Calculated properties

anatase-type ZrO2, ε_[001] = -1.5%, uniaxial
functional: rigid-ion Morse (force field)
strain energy Es: 1.830 meV per atom
uniaxial stress (tension positive): -2.733 GPa

VRu2NiSi4 (space group Pm)
functional: WC
remark: doubtful: the average over energy may be far from the value at the Fermi level itself, and can even change the other way
average DOS within approximately ±0.2 eV of the Fermi level: 0.645 states/eV per atom

SnSi6C7 (space group No. 160), ε_[0001] = +1.2%, uniaxial
functional: DFT-PBEsol
average lateral strain: -0.128 %

IrPtO4 (space group P-3m1), +0.8% biaxial strain in the (0001) plane
functional: PBE+D3(BJ)
computed band-gap energy: 0.0 eV

InPNi2O6 (space group No. 146)
functional: HSEsol
computed smallest direct gap: 3.425 eV
maximum spin magnetic moment on a single atom: 1.676 μB

GeSb2SeTe3 (space group No. 160)
functional: rVV10
remark: doubtful
average DOS within approximately ±0.2 eV of the Fermi level: 0.202 states/eV per atom

KSnI2Br (space group Amm2)
functional: DFT-r2SCAN
computed band-gap energy: 0.7 eV

NbWTe4 (space group P-6m2)
functional: optB86b-vdW
volume per atom: 26 Å³ per atom

SnMgO2 (space group No. 74), (001) biaxial strain, ε = +3%
functional: vdW-DF-C09
volume per atom: 17 Å³ per atom

Li4CaB2O6 (space group Pnnm), +3% biaxial strain in the (100) plane
functional: PBEsol+D3(BJ)
electron effective mass m*: 0.60 mₑ

SiGe7 (space group No. 215), (110) biaxial strain, ε = -1%
functional: DFT-HSE06
computed band-gap energy: 0.7 eV

Co2PtPd (space group No. 99), under biaxial strain of -3.6% in the (110) plane, other dimensions fixed
functional: DFT-PBE
average DOS within approximately ±0.4 eV of the Fermi level: 1.160 states/eV per atom
spin polarization around the Fermi energy: -62.65 %
maximum spin magnetic moment on a single atom: 1.888 μB
mean in-plane stress σ∥ (positive = tensile): -19.46 GPa